Computed values

According to r2SCAN-D4/SMD//B3LYP-D4, H3PO4 attack on a Si(OH)2F-OSiH3 cluster representing SiO2 with Si–O bond rupture in aqueous medium (2 extra explicit H2O, [etchant] = 1 M, associative pathway) (remark: this method missed its lab check; the change with temperature is unreliable) has a log10 of the Eyring rate constant per bond (s⁻¹) at 80 °C and 1 M etchant of 4.2 and a log10 of the Eyring rate constant per bond (s⁻¹) at 160 °C and 1 M etchant of 4.0. At the PBE0-D3(BJ)/SMD//B3LYP-D4 level, the aqueous cleavage of the Si-C bond of SiF3-C2H5 (a cluster model of a low-k film, as made or after a plasma) by acid hydrolysis with H3O⁺ (3 extra explicit H2O, [etchant] = 1 M, associative pathway) (remark: this method missed its lab check; the change with temperature is unreliable; probably too high, as the hydronium must stay beside the bond) shows a log10 of the Eyring rate constant per bond (s⁻¹) at 80 °C and 1 M etchant of -14.9 and a log10 of the Eyring rate constant per bond (s⁻¹) at 160 °C and 1 M etchant of -11.8. At the PBE0-D3(BJ)/SMD//B3LYP-D4 level, HF attack on an In(OH)2(H2O)-AsH2 cluster representing InAs with In–As bond rupture in aqueous medium (2 additional explicit waters, etchant concentration 1 mol/L, via initial coordination of the entering group to the metal) (remark: this method missed its lab check; the change with temperature is unreliable; the metal has fewer neighbors than in many solids, so may react far more easily than its film; the metal may hold too few waters; ωB97M-V's barriers on metals are below measured ones) shows a log10 of the Eyring rate constant per bond (s⁻¹) at 80 °C and 1 M etchant of -1.2. According to r2SCAN-D4/SMD//B3LYP-D4, the aqueous cleavage of the In-As bond of In(OH)2(H2O)-AsH2 (a cluster model of InAs) by H2SO4 (3 further explicit waters, etchant at 1 mol/L, its parts already together, a path on which the metal first binds the new group) (remark: this method missed its lab check; the metal has fewer neighbors than in many solids, so may react far more easily than its film; the metal may hold too few waters; ωB97M-V's barriers on metals are below measured ones) has a per-bond log10 TST rate (rate in s⁻¹) for 1 M preassociated etchant at T = 25 °C of -1.6. According to r2SCAN-D4/SMD//B3LYP-D4, the aqueous cleavage of the Sn-O bond of Sn(CH3)(OH)2-OSn(OH)2CH3 (a cluster model of a tin-oxo resist) by HF (3 further explicit waters, etchant at 1 mol/L, a path on which the metal first binds the new group) (remark: this method missed its lab check; the change with temperature is unreliable; the metal has fewer neighbors than in many solids, so may react far more easily than its film; the metal may hold too few waters; ωB97M-V's barriers on metals are below measured ones; forms with a further bridge, which can be much lower, were left out) has a log10 of the Eyring rate constant per bond (s⁻¹) at 80 °C and 1 M etchant of 9.0. At the LC-ωPBE-D3(BJ)/SMD//B3LYP-D4 level, the aqueous cleavage of the Ge-O bond of Ge(GeH3)(OH)2-OGeH3 (a cluster model of germanium's native oxide) by HF with H3O⁺ (3 additional explicit water molecules, 1 M preassociated etchant, associative pathway) (remark: this method missed its lab check; the change with temperature is unreliable) shows a per-bond log10 TST rate (rate in s⁻¹) for 1 M preassociated etchant at T = 80 °C of 7.1. According to PBE0-D3(BJ)/SMD//B3LYP-D4, cleavage of the Si–O bond in Si(CH3)(OH)2-OSiH3, a molecular model of low-k organosilicate glass, by the F⁻ ion in water (6 extra explicit H2O, [etchant] = 1 M, associative pathway) (remark: this method missed its lab check; the change with temperature is unreliable) has a log10 of the Eyring rate constant per bond (s⁻¹) at 80 °C and 1 M etchant of 2.5. According to PBE0-D3(BJ)/SMD//B3LYP-D4, the aqueous-phase hydrolysis of the Sn-O linkage by H3O⁺ in the SnF3-OSn(OH)3 cluster representing SnO2 (1 M etchant, +3 explicit H2O, hydrolytic cleavage) (remark: this method missed its lab check; the change with temperature is unreliable; the metal has fewer neighbors than in many solids, so may react far more easily than its film; the metal may hold too few waters; ωB97M-V's barriers on metals are below measured ones; forms with a further bridge, which can be much lower, were left out) has a log10 of the Eyring rate constant per bond (s⁻¹) at 80 °C and 1 M etchant of 4.0 and a log10 of the Eyring rate constant per bond (s⁻¹) at 160 °C and 1 M etchant of 5.6. According to PBE0-D3(BJ)/SMD//B3LYP-D4, the aqueous-phase hydrolysis of the Sn-O linkage by H3O⁺ in the Sn(OH)3-OSn(OH)3 cluster representing SnO2 (1 M etchant, +6 explicit H2O, hydrolytic cleavage) (remark: this method missed its lab check; the change with temperature is unreliable; the metal has fewer neighbors than in many solids, so may react far more easily than its film; the metal may hold too few waters; ωB97M-V's barriers on metals are below measured ones; forms with a further bridge, which can be much lower, were left out) has a log10 of the Eyring rate constant per bond (s⁻¹) at 80 °C and 1 M etchant of 5.2 and a log10 of the Eyring rate constant per bond (s⁻¹) at 160 °C and 1 M etchant of 6.5. According to r2SCAN-D4/SMD//B3LYP-D4, Si-C scission of Si(OH)3-C2H5 by HF2⁻ in water, modelling a low-k film before or after plasma exposure (3 extra explicit H2O, [etchant] = 1 M, associative pathway) (remark: this method missed its lab check; the change with temperature is unreliable) has a log10 of the Eyring rate constant per bond (s⁻¹) at 80 °C and 1 M etchant of -9.5. At the ωB97M-V/C-PCM//B3LYP-D4 level, water attack on cluster-modeled Y2O3 (YCl2(H2O)-OY(OH)2(H2O)) with Y-O bond rupture in aqueous solution (pure-water hydrolysis, 3 explicit water molecules added) (remark: this method missed its lab check; the change with temperature is unreliable; the metal has fewer neighbors than in many solids, so may react far more easily than its film; the metal may hold too few waters; ωB97M-V's barriers on metals are below measured ones; forms with a further bridge, which can be much lower, were left out) shows a common logarithm of the transition-state theory (TST) rate per bond per second in pure water at 80 °C of 1.8 and a common logarithm of the transition-state theory (TST) rate per bond per second in pure water at 160 °C of 3.6. According to ωB97M-V/C-PCM//B3LYP-D4, the aqueous cleavage of the Si-Si bond of SiH(SiH3)F-SiH3 (a cluster model of silicon) by OH⁻ (3 further explicit waters, etchant at 1 mol/L, associative path) (remark: this method missed its lab check; the change with temperature is unreliable) has a log10 of the Eyring rate constant per bond (s⁻¹) at 80 °C and 1 M etchant of 6.9. According to ωB97M-V/C-PCM//B3LYP-D4, the aqueous oxidation of the Si-Si bond of SiH3-SiH3 (a cluster model of silicon) by HO2⁻ (1 further explicit water, etchant at 1 mol/L, multistep oxidation) (remark: this method missed its lab check; the change with temperature is unreliable; with so few waters the barrier may be far off) has a log10 of the Eyring rate constant per bond (s⁻¹) at 80 °C and 1 M etchant of 8.7. According to LC-ωPBE-D3(BJ)/SMD//B3LYP-D4, the aqueous oxidation of the Si-Si bond of SiH(OSiH3)2-SiH3 (a cluster model of silicon's native oxide) by H2O2 with HCl (3 further explicit waters, etchant at 1 mol/L, its parts already together, one-step oxidation) (remark: this method missed its lab check; the change with temperature is unreliable) has a per-bond log10 TST rate (rate in s⁻¹) for 1 M preassociated etchant at T = 80 °C of -8.2. According to ωB97M-V/C-PCM//B3LYP-D4, the wet-etch step in which aqueous HF2⁻ breaks the Hf-O bond of the HfO2 cluster model HfF3-OHf(OH)3 (3 additional explicit waters, etchant concentration 1 mol/L, via initial coordination of the entering group to the metal) (remark: this method missed its lab check; the change with temperature is unreliable; the metal has fewer neighbors than in many solids, so may react far more easily than its film; the metal may hold too few waters; ωB97M-V's barriers on metals are below measured ones; forms with a further bridge, which can be much lower, were left out) has a log10 of the Eyring rate constant per bond (s⁻¹) at 80 °C and 1 M etchant of 4.3. According to r2SCAN-D4/SMD//B3LYP-D4, HF attack on a Ge(SiH3)(OH)2-SiH3 cluster representing SiGe with Ge–Si bond rupture in aqueous medium (no added explicit waters, c(etchant) = 1 mol dm⁻³, adduct-free direct pathway) (remark: this method missed its lab check; the change with temperature is unreliable; ωB97M-V's barriers for Ge and SiGe are far above those from measured etch rates) has a log10 of the Eyring rate constant per bond (s⁻¹) at 80 °C and 1 M etchant of -10.7.